DFT results

formula, symmetry, case, method, remark, result
scandium tin nitride Sc2SnN, "P63/mmc, No. 194", -, PBEsol, -, lowest optical phonon at the zone centre (negative if imaginary) 64.18 cm⁻¹
cadmium hydride CdH2, "Pbcn, No. 60", -, vdW-DF3-opt2, -, volume 11.6 Å³ per atom
iron nickel germanide FeNi2Ge, "Fm-3m, No. 225", -, SevenNet-0 (machine-learned potential), -, volume 11.9 Å³ per atom
titanium nickel germanide Ti3Ni4Ge4, "Immm, No. 71", at 3 GPa, r²SCAN, "doubtful: the average over energy may be far from the value at the Fermi level itself, and can even change the other way", density of states within about 0.4 eV of the Fermi level 0.537 states/eV per atom
monoclinic benzene (C6H6), "P21/c, No. 14", -3% biaxial strain in the (001) plane, r2SCAN+D3(BJ)-ATM, -, mean electron effective mass 1.50 electron masses
Ti2BAs, Cmcm, on the lattice of Zr2BAs, r2SCAN+SOC, -, density of states within about 0.2 eV of the Fermi level 0.518 states/eV per atom
B2 cobalt monosilicide, -, -3% biaxial strain in the (001) plane, PBEsol, -, "density of states within about 0.2 eV of the Fermi level 0.551 states/eV per atom; mean Fermi velocity 3.782 10⁵ m/s; spin polarisation near the Fermi level -13.44 %; largest spin moment on one atom 0.450 μB; mean in-plane stress, positive in tension -0.414 GPa"
potassium magnesium cobalt hydride K2MgCoH6, "P-3m1, No. 164", at 10 GPa, PET-OMAD-S (machine-learned potential), -, volume 10.4 Å³ per atom
Co-Ni-Ir-Al compound Co2NiIrAl4, "Pmm2, No. 25", -, PBEsol, -, density of states within about 0.2 eV of the Fermi level 0.520 states/eV per atom; spin polarisation near the Fermi level 7.65 %; shear modulus (Hill average) 62.10 GPa; Young's modulus (Hill average) 168.6 GPa; largest spin moment on one atom 0.388 μB; Poisson's ratio (Hill average) 0.357
nickel rhodium fluoride NiRhF6, "P312, No. 149", -, TPSS, -, density of states within about 0.2 eV of the Fermi level 0.620 states/eV per atom; spin polarisation near the Fermi level -72.42 %; largest spin moment on one atom 1.762 μB
platinum thallium fluoride PtTl2F6, "P-3m1, No. 164", "+3% uniaxial strain along [1-100], other dimensions held", HSE06, -, calculated band gap 3.94 eV
Ni-Ag-Al compound NiAgAl4, "P4/mmm, No. 123", -, SevenNet-l3i5 (machine-learned potential), -, volume 17.2 Å³ per atom